Cu(iPr-amd) adsorbed on Al-terminated θ-CuAl2(001), iPr-amd: N,N'-diisopropylacetamidinate | r2SCAN+rVV10//rev-vdW-DF2 (remark: the same calculation in rev-vdW-DF2 missed its lab check on binding energies) | ΔG_ads (harmonic approximation, 200 °C, 10 Pa) -3.06 eV | ΔG_ads (harmonic approximation, 300 °C, 10 Pa) -2.74 eV | ΔG_ads (harmonic approximation, 400 °C, 10 Pa) -2.42 eV
SiH2-adsorbed hydroxylated α-Al2O3 (0001) surface, 15.3 bridging OH groups/nm², adsorbed without dissociation, 0.73/nm² | HSE06-D3//r2SCAN+rVV10 (remark: not checked against measurements) | adsorption energy, negative when adsorption is favourable -2.06 eV
interstitial H near the interface of amorphous HfO2 on amorphous SiO2, 0.5 Å into the amorphous SiO2 from interface 2, bonded to 1 O at charge +1, bonded to 1 Si at charge -1 | r2SCAN (remark: one site in one model; shallow levels aren't counted) | stable charge state at the VBM of amorphous HfO2 1 e | q at E_F = E_CBM of amorphous HfO2 -1 e
calcium- and hafnium-codoped wurtzite GaN, with 25% and 25% of cation sites occupied, respectively, cell and ions relaxed to zero stress, one Ga24Ca12Hf12N48 SQS cell, single ferroelectric domain | LDA (remark: the same calculation in r2SCAN+rVV10 missed its lab check) | piezoelectric charge coefficient (d33) 32.1 pm/V | piezoelectric charge coefficient (d31) -12.3 pm/V | piezoelectric charge coefficient (d15) -4.4 pm/V | clamped-film piezoelectric coefficient d33,f along c 13.57 pm/V
HfO2/SiO2 (IL)/Si(110), O atom (bonded to 1 Si at 1.63 Å and 2 Hf at 2.20 to 2.26 Å; 2.9 Å from the defect's centre; 0.4 Å into the amorphous SiO2 from the SiO2/HfO2 interface nearest the channel's lower face) at interstitial O (charge -2; 0.8 Å into the amorphous HfO2 from the SiO2/HfO2 interface nearest the channel's lower face) in a stack | HSE06 (remark: one small model of the interface; includes a wider rearrangement of the stack) | ground-state intrinsic atomic orbital charge q_IAO of O -0.89 e
amorphous InGaZnO4 cooled from the melt at 270 K/ps, O atom (bonded to 2 In and 2 Zn; 3.75 Å from the defect) at interstitial H (charge +1; as a hydroxyl; nearest metals In at 2.6 Å, In at 2.7 Å, In at 2.8 Å, Ga at 2.8 Å and Zn at 2.9 Å) | LAK on r2SCAN geometries (remark: such values missed their lab check; a learned potential made the glass; includes a lasting rearrangement of the glass) | nuclear quadrupole coupling constant C_Q of ¹⁷O 3.80 MHz
N_O in free-standing monolayer BiOCl | rev-vdW-DF2 (remark: one charge is never the lowest in HSE06 (negative U); such values missed their lab check) | (2+/+) level relative to the valence band maximum 0.84 eV | (2+/+) level's depth below the conduction band minimum 1.91 eV | CTL (+2/+1) w.r.t. vacuum -6.82 eV | (+/0) level relative to the valence band maximum 0.44 eV | (+/0) level's depth below the conduction band minimum 2.31 eV | CTL (+1/0) w.r.t. vacuum -7.22 eV
Si(100)-(2×1), with one F on each dimer atom, recoil ejection of SiF from the surface, kick 25° from the outward normal at a random open azimuth to the group SiF as a whole, which has 3 Si-Si bonds to the surface and whose Si lies 1.51 Å below the highest atom, 1.18 nm² cell at 0 K | r2SCAN molecular dynamics (remark: not checked against measurements) | estimated outward kinetic energy E_k retained by SiF after ejection by a recoil of 8.762 eV 0.07 eV | estimated outward kinetic energy E_k retained by SiF after ejection by a recoil of 9.244 eV 0.45 eV | estimated outward kinetic energy E_k retained by SiF after ejection by a recoil of 9.956 eV 1.14 eV
CH3CH(CH2)CH3* → CH3C(CH2)CH3* + H* on the Al-terminated Al3Ti(110) surface | optB88-vdW//rev-vdW-DF2 (remark: the same calculation in rev-vdW-DF2 missed its lab check) | activation energy from the adsorbed reactant 0.99 eV
Ni3Si2 (space group Cmcm, No. 63) | RPBE//rev-vdW-DF2 | heat of formation -0.49 eV/atom [expt.: Ni3Si2 (orthorhombic, Cmc21): formation enthalpy -224 kJ/mol (298 K)]
monoclinic (P21/c) ZrO2 with Zn on 3.12% of the cation sites and W on 3.12% of the cation sites, stress-free, one quasi-random Zr30ZnWO64 cell | r2SCAN (remark: not checked against measurements) | shortest cell edge in the pseudocubic setting 5.144 Å | middle pseudocubic lattice parameter 5.211 Å | largest pseudocubic lattice parameter 5.325 Å
beryllium (Be) (space group P63/mmc, No. 194), cleavage along the (01-12) plane, fracture between atomic planes initially 0.44 Å apart, faces reconstructed with lateral cell size 2.26 × 10.60 Å | r2SCAN (remark: not checked against measurements) | relaxed cleavage energy (sum over both faces, most stable structure found in r2SCAN) 4.39 J/m²